Computed values

r2SCAN+rVV10 shifted to the HSE06 gap run on Bi1 Ca4 I2 Sb1 [No. 10] finished: index of refraction for 589 nm light polarized perpendicular to the bc-plane = 2.87, refractive index along the b axis at 589 nm = 3.21, real part of the refractive index for E ∥ c at 589 nm = 3.26
r2SCAN+U run on CoIn(BO3)2 [R-3] finished: E_form = -2.12 eV per atom